Calculated properties

Task: estimate the HSE06 result for ZnCdSi2P4 (I-4).
Answer: electronic permittivity 8.98, refractive index 3.00, birefringence 0.009, reflectance below the gap 0.250 and electronic polarisability 27.9 Å³ per formula unit

Task: estimate the r2SCAN result for La3WO9B (P63).
Answer: electronic permittivity 4.21, ionic permittivity 14.3, refractive index 2.05, birefringence 0.023, reflectance below the gap 0.119 and electronic polarisability 23.4 Å³ per formula unit

Measurements on GeO (amorphous) find a refractive index of 1.78.
Task: estimate the HSE06 result for germanium(II) oxide (Pbcm).
Answer: electronic permittivity 5.43, refractive index 2.33, birefringence 0.207, reflectance below the gap 0.160 and electronic polarisability 4.23 Å³ per formula unit

Q: What does r2SCAN+U and HSE06 give for GaMnYO5 (Pbam)?
A: The electronic permittivity is 4.70, the ionic permittivity is 8.50, the refractive index is 2.17, the birefringence is 0.235, the reflectance below the gap is 0.136 and the electronic polarisability is 11.5 Å³ per formula unit.

Task: estimate the r2SCAN result for Er2BaS4 (Pnma).
Answer: electronic permittivity 5.49, ionic permittivity 8.79, refractive index 2.34, birefringence 0.065, reflectance below the gap 0.161 and electronic polarisability 25.2 Å³ per formula unit

Q: What does HSE06 give for C8H10K4O13 (C2)?
A: The electronic permittivity is 2.30, the refractive index is 1.52, the birefringence is 0.043, the reflectance below the gap is 0.042 and the electronic polarisability is 27.2 Å³ per formula unit.

Q: What does HSE06 give for aluminogermanate sodalite Al3Na4Ge3O12Br?
A: The electronic permittivity is 2.31, the refractive index is 1.52, the birefringence is 0.000, the reflectance below the gap is 0.043 and the electronic polarisability is 27.3 Å³ per formula unit.

Task: estimate the r2SCAN result for Ti8Sr7BaO24 (Pm-3m) (remark: has imaginary modes).
Answer: electronic permittivity 5.69, refractive index 2.39, birefringence 0.000, reflectance below the gap 0.168, electronic polarisability 70.1 Å³ per formula unit and highest polar longitudinal frequency 769 cm-1

Task: estimate the r2SCAN result for ZnBiAgF6 (P-31c) (remark: has imaginary modes).
Answer: electronic permittivity 2.78, refractive index 1.67, birefringence 0.102, reflectance below the gap 0.063, electronic polarisability 12.2 Å³ per formula unit and highest polar longitudinal frequency 425 cm-1

Task: estimate the HSE06 result for hafnium oxide sulfate (Pnma).
Answer: electronic permittivity 2.64, refractive index 1.62, birefringence 0.063, reflectance below the gap 0.057 and electronic polarisability 9.36 Å³ per formula unit

Task: estimate the HSE06 result for Ba3TiS5 (I4/mcm).
Answer: electronic permittivity 5.24, refractive index 2.29, birefringence 0.058, reflectance below the gap 0.154 and electronic polarisability 34.4 Å³ per formula unit

Q: What does HSE06 give for Cu3SbS3 (P212121)?
A: The electronic permittivity is 7.77, the refractive index is 2.79, the birefringence is 0.305, the reflectance below the gap is 0.223 and the electronic polarisability is 22.2 Å³ per formula unit.

Task: estimate the HSE06 result for MnBa3Sb2O9 (C2/c).
Answer: electronic permittivity 3.81, refractive index 1.95, birefringence 0.036, reflectance below the gap 0.104 and electronic polarisability 25.6 Å³ per formula unit

Q: What does r2SCAN+U and HSE06 give for MoInMgF6 (P-31c)?
A: The electronic permittivity is 2.46, the ionic permittivity is 7.94, the refractive index is 1.57, the birefringence is 0.004, the reflectance below the gap is 0.049 and the electronic polarisability is 11.9 Å³ per formula unit.

Q: What does HSE06 give for Ru2MgO6 (P-31m)?
A: The electronic permittivity is 7.75, the refractive index is 2.78, the birefringence is 0.997, the reflectance below the gap is 0.222 and the electronic polarisability is 16.3 Å³ per formula unit.

Q: What does HSE06 give for Ag5PO4Se (P4/nmm)?
A: The electronic permittivity is 5.47, the refractive index is 2.34, the birefringence is 0.159, the reflectance below the gap is 0.161 and the electronic polarisability is 24.6 Å³ per formula unit.